Computed values

| formula | space group | method | nearest neighbours (Zn–Zn) [Å] | nearest neighbours (Zn–Ge) [Å] | nearest neighbours (Sc–Ge) [Å] | nearest neighbours (Sc–Zn) [Å] |
|---|---|---|---|---|---|---|
| rhombohedral Zn16Sc2Ge | R3m | r²SCAN | 2.47 | 2.53 | 2.87 | 3.01 |